Calculated properties

compound, system, functional, remark, binding energy against the free atom (positive if bound) [eV]
single Rh atom adsorbed on bare Ge(100) in the p(2×2) asymmetric-dimer reconstruction, reactive adsorption included, HSE06+D3(BJ)//r2SCAN+rVV10, "the same calculation in r2SCAN+rVV10 missed its lab check; an atom lies within the surface; it reacts with the surface, and a lower structure may well be missing", 5.29
"a single Ru adatom on W(110), with half a layer of O in threefold hollows (2×1)", including any reaction with the surface, RPBE, "the same calculation in r2SCAN+rVV10 missed its lab check; may include a change of the surface itself; it reacts with the surface, and a lower structure may well be missing", 4.97
a single Pd adatom on bare TaC(100), unreacted with the surface, RPBE, the same calculation in r2SCAN+rVV10 missed its lab check, 2.64
a single Mn adatom on bare RuO2(110), unreacted with the surface, r2SCAN+rVV10, this method missed its lab check; the slab's magnetism may be an artefact, 3.91
Fe monomer on monolayer MoTe2, without surface reaction, r2SCAN+rVV10, this method missed its lab check; an atom lies within the surface, 3.46
"one Au adatom on F/TiN(111) (θ_F = 1 ML, F on the sites of the next N layer)", without surface reaction, r2SCAN+rVV10, this method missed its lab check; the intact adatom is only metastable; an idealized termination, 0.52
single Mg atom adsorbed on bare Si(100) in the p(2×2) asymmetric-dimer reconstruction, without surface reaction, rev-vdW-DF2, the same calculation in r2SCAN+rVV10 missed its lab check; may include a change of the surface itself, 1.69